Task: estimate the HISS result for a pair made of a substitutional Se impurity and an O interstitial (Se_Si–O_i) in diamond cubic Si (total magnetic moment 1 μB for q = +1 and 0 μB for q = 0) (remark: this method missed its lab check).
Answer: charge-state transition level (+1/0) referenced to the VBM 1.28 eV and charge-state transition level (+1/0) under the CBM 0.15 eV

Task: estimate the HISS result for Si on Hf's site in monoclinic HfO2 (space group P21/c) (net spin 1 μB at charge -1 and 0 μB at charge -2) (remark: this method missed its lab check).
Answer: charge-state transition level (-1/-2) referenced to the VBM 5.81 eV and charge-state transition level (-1/-2) under the CBM 0.76 eV